First-principles data

| compound | system | functional | remark | result |
|---|---|---|---|---|
| amorphous InGaZnO4 of low density (4.75 g/cm³) | O atom (bonded to 1 In, 1 Ga and 1 Zn; 3.36 Å from the defect) at interstitial H (charge +1; as a hydroxyl; nearest metals Zn at 2.4 Å, In at 2.5 Å, Zn at 2.8 Å, Zn at 2.9 Å and Ga at 3.2 Å) | DFT (r2SCAN) | such values missed their lab check; a learned potential made the glass; includes a lasting rearrangement of the glass | nuclear quadrupole coupling constant C_Q of ¹⁷O 4.79 MHz; ηQ 0.25 |
| In2O3 (amorphous) | O atom (bonded to 4 In; 3.53 Å from the defect) at an O vacancy (charge +2; the missing O was bonded to 4 In; nearest metals In at 1.9 Å, In at 2.3 Å, In at 2.6 Å, In at 2.8 Å and In at 3.0 Å) | LAK on r2SCAN geometries | such values missed their lab check; a learned potential made the glass | nuclear quadrupole coupling constant C_Q of ¹⁷O -1.88 MHz |
| In-Zn-O in the amorphous phase (In:Zn at. ratio 1:5) | O atom (bonded to 1 In and 3 Zn; 3.96 Å from the defect) at an O vacancy holding two H (charge 0; as two H on metals; the missing O was bonded to 1 In and 3 Zn; nearest metals Zn at 2.0 Å, Zn at 2.1 Å, In at 2.4 Å, Zn at 2.6 Å and Zn at 2.6 Å) | HSE06 on r2SCAN geometries | such values missed their lab check; a learned potential made the glass | nuclear quadrupole coupling constant C_Q of ¹⁷O 1.75 MHz |
| amorphous In-Ga oxide (In:Ga = 3:1) | O atom (bonded to 2 In and 1 Ga; 3.00 Å from the defect) at an O vacancy holding one H (charge -1; as H on metal; the missing O was bonded to 4 In; nearest metals Ga at 1.6 Å, In at 2.2 Å, In at 2.3 Å, In at 2.6 Å and In at 3.7 Å) | HSE06 on r2SCAN geometries | such values missed their lab check; a learned potential made the glass; it may ionize in a larger cell; metals trap two of the electrons, and in HSE06 such forms are almost never as stable as charge +1 | nuclear quadrupole coupling constant C_Q of ¹⁷O 4.11 MHz |
| amorphous 1:3:2 indium-gallium-zinc oxide | O atom (bonded to 3 Ga; 2.81 Å from the defect) at an O vacancy holding one H (charge -1; as H on metal; the missing O was bonded to 1 In and 2 Ga; nearest metals Ga at 1.8 Å, Ga at 2.0 Å, Ga at 2.8 Å, In at 3.0 Å and Zn at 3.3 Å) | LAK on r2SCAN geometries | such values missed their lab check; a learned potential made the glass; metals trap two of the electrons, and in HSE06 such forms are almost never as stable as charge +1; includes a lasting rearrangement of the glass | nuclear quadrupole coupling constant C_Q of ¹⁷O 4.68 MHz |
| amorphous Ga-Zn oxide (Ga:Zn = 1:5) | O atom (bonded to 1 Ga and 2 Zn; 3.94 Å from the defect) at interstitial H (charge -1; as H on metal; nearest metals Ga at 1.6 Å, Zn at 2.0 Å, Zn at 2.8 Å, Zn at 2.9 Å and Zn at 3.1 Å) | LAK on r2SCAN geometries | such values missed their lab check; a learned potential made the glass; usually not the lowest form at this charge; includes a lasting rearrangement of the glass; the sign means little, as η is near 1 | nuclear quadrupole coupling constant C_Q of ¹⁷O -4.12 MHz |
| In-Zn-O in the amorphous phase (In:Zn at. ratio 1:1) | O atom (bonded to 2 In and 1 Zn at 2.00 to 2.14 Å), pristine, quenched model 4 | LAK on r2SCAN geometries | such values missed their lab check; a learned potential made the glass | nuclear quadrupole coupling constant C_Q of ¹⁷O 4.36 MHz |
| In-Zn-O in the amorphous phase (In:Zn at. ratio 5:1) | O atom (bonded to 3 In and 1 Zn at 2.04 to 2.17 Å), pristine, quenched model 1 | r2SCAN with semicore states | such values missed their lab check; a learned potential made the glass | nuclear quadrupole coupling constant C_Q of ¹⁷O 1.90 MHz |
| amorphous In-Ga-Zn oxide (In:Ga:Zn = 3:1:2) | O atom (bonded to 2 In and 2 Zn; 3.90 Å from the defect) at an O vacancy (charge 0; the missing O was bonded to 1 In and 3 Zn; nearest metals In at 1.7 Å, Zn at 2.0 Å, Zn at 2.3 Å, Zn at 2.5 Å and Zn at 3.4 Å) | DFT (r2SCAN) | such values missed their lab check; a learned potential made the glass; it may ionize in a larger cell | nuclear quadrupole coupling constant C_Q of ¹⁷O 3.08 MHz; ηQ 0.81 |
| amorphous 2:1:2 indium-gallium-zinc oxide | O atom (bonded to 3 In and 1 Zn; 3.95 Å from the defect) at interstitial H (charge -1; as a hydroxyl; nearest metals Zn at 2.3 Å, In at 2.5 Å, Zn at 2.5 Å, In at 2.6 Å and Ga at 2.7 Å) | HSE06 on r2SCAN geometries | such values missed their lab check; a learned potential made the glass; it may ionize in a larger cell; metals trap two of the electrons, and in HSE06 such forms are almost never as stable as charge +1; includes a lasting rearrangement of the glass | nuclear quadrupole coupling constant C_Q of ¹⁷O -1.91 MHz |
| amorphous 2:2:1 indium-gallium-zinc oxide | O atom (bonded to 2 Ga and 1 Zn at 1.80 to 1.96 Å), pristine, quenched model 8 | r2SCAN with semicore states | such values missed their lab check; a learned potential made the glass | nuclear quadrupole coupling constant C_Q of ¹⁷O 5.59 MHz |
| In-Ga-O in the amorphous phase (In:Ga at. ratio 1:1) | O atom (bonded to 2 In and 2 Ga at 1.90 to 2.37 Å), pristine, quenched model 4 | DFT (r2SCAN) | such values missed their lab check; a learned potential made the glass | nuclear quadrupole coupling constant C_Q of ¹⁷O 2.62 MHz; ηQ 0.58 |
| amorphous 2:1:1 indium-gallium-zinc oxide | O atom (bonded to 2 In and 2 Ga; 3.49 Å from the defect) at interstitial H (charge +1; as a hydroxyl; nearest metals Zn at 2.3 Å, Zn at 2.3 Å, In at 2.6 Å, Ga at 2.8 Å and In at 3.0 Å) | DFT (r2SCAN) | such values missed their lab check; a learned potential made the glass | nuclear quadrupole coupling constant C_Q of ¹⁷O -2.97 MHz; ηQ 0.85 |
| In-Ga-O in the amorphous phase (In:Ga at. ratio 1:2) | O atom (bonded to 1 In and 2 Ga; 2.74 Å from the defect) at interstitial H (charge -1; as H on metal; nearest metals Ga at 1.5 Å, Ga at 2.1 Å, In at 2.8 Å, Ga at 2.8 Å and In at 2.9 Å) | HSE06 on r2SCAN geometries | such values missed their lab check; a learned potential made the glass; usually not the lowest form at this charge | nuclear quadrupole coupling constant C_Q of ¹⁷O 6.15 MHz |
| amorphous In-Ga-Zn oxide (In:Ga:Zn = 4:2:3) | O atom (bonded to 2 Ga and 1 Zn; 2.92 Å from the defect) at an O vacancy (charge 0; the missing O was bonded to 2 In and 1 Ga; nearest metals Ga at 1.6 Å, In at 1.8 Å, In at 1.9 Å, In at 3.1 Å and Ga at 3.3 Å) | LAK on r2SCAN geometries | such values missed their lab check; a learned potential made the glass | nuclear quadrupole coupling constant C_Q of ¹⁷O 4.29 MHz |
| amorphous 1:1:2 indium-gallium-zinc oxide | O atom (neighbours Ga at 1.86 Å (which has 4 O), Zn at 2.04 Å (4 O), In at 2.13 Å (4 O), In at 2.46 Å (6 O); 2.4 Å from the defect) at an O vacancy holding one H (charge +1; as H on metal; the missing O was bonded to 1 In, 1 Ga and 2 Zn; nearest metals Zn at 2.0 Å, Zn at 2.0 Å, In at 2.2 Å, Ga at 2.5 Å and Zn at 3.4 Å) | DFT (r2SCAN) | such values missed their lab check; a learned potential made the glass | nuclear quadrupole coupling constant C_Q of ¹⁷O 4.08 MHz; ηQ 0.15 |